Simulation summary

Calculations on tetragonal Sr$_{2}$Bi$_{2}$Ti$_{2}$OF$_{2}$ [I4/mmm] with HSE06 yield a sizes of the largest moments within atomic spheres (Ti) of 0.67 μB.
With r²SCAN+rVV10, we obtain for Fr2NaAlP2 [Ibam] an electron mass (along a) of 0.19 m_e, an electron mass (along b) of 0.20 m_e and an electron mass (along c) of 0.20 m_e.